First-principles data

r2SCAN meta-GGA gives AlGa7Te2Se6 (P3m1) (remark: doubtful: it includes the strain energy of another functional's geometry) a formation energy from the elements of -0.6 eV/atom.
r2SCAN meta-GGA predicts that Zr2Ta3CN4 (P3m1) has a formation energy from the elements of -1.2 eV/atom.